GGA-PBEsol gives Ca substituting for Na (site 2 of 3) in Na2PdO3 (C2/m) (1 in 12) a substitution energy of -2.6 eV.
r²SCAN predicts that substitutional Cl on the O site (Cl_O) (next to 4 Mg and 2 Ni) in orthorhombic MgNiO2 (Pmmm) (1 in 24) (remark: doubtful) has a net spin moment of the cell of 0.000 μB and a largest spin moment on one atom of 1.567 μB.
vdW-DF2 gives a trigonal ordered Mg0.25Cd0.25Zn0.5Te(11-20) slab (P3m1) (11.0 Å film) an ionization potential of 5.7 eV.
PBEsol+DMFT gives substitutional vanadium on the Ti site in cubic AlCu2Ti (Fm-3m) (12.5% V) a largest lasting moment of a d shell in the paramagnet of 1.626 μB and a largest instantaneous moment of a d shell of 2.480 μB.
r²SCAN predicts that substitutional Zn on the Cu site (Zn_Cu) in rhombohedral AgCuF6 (R-3) (1 in 4) has a largest spin moment on one atom of 1.048 μB.
r²SCAN gives substitutional P on the Mg site (P_Mg) in antifluorite magnesium germanide (1 in 16) a calculated gap between filled and empty levels of 0.000 eV.
optPBE-vdW gives substitutional Ga on the Sn site (Ga_Sn) in orthorhombic ordered PbSnSe1.5Te0.5 (Pmmm) (1 in 8) (remark: doubtful: it includes the strain energy of another functional's geometry) a substitution energy of 0.4 eV.
HSE06+D3 gives a freestanding sheet of rhombohedral strontium iodide (SrI2) (R-3m) (1 layer) an electron affinity of 2.3 eV.